With PBEsol, we obtain for the fcc Cu Σ3(112)[1-10] symmetric tilt GB with Ti solute (GB solute coverage = 1.6 atoms nm⁻²) (remark: the same calculation in r2SCAN missed its lab check) a minimum segregation energy over all sites, relative to the most stable bulk Cu site (negative if bound) of -0.18 eV.